DFT results

crystal  symmetry  case  functional  remark  net magnetic moment [μB/atom]  lab value
VPt3  Pm-3m  -  r²SCAN+SOC  doubtful  0.3  saturation moment per atom 0.0253 μB (Cu3Au type, atomically ordered)
C8H12Cl4N4O2V2  P-1  -  optB88-vdW+U  -  0.1  -
Hf3VCo4  P4/mmm, No. 123  -  DFT-LDA  -  0.0  -
FeIr6Cu  P4/mmm, No. 123  on the lattice of FePt6Cu  r²SCAN  -  0.6  -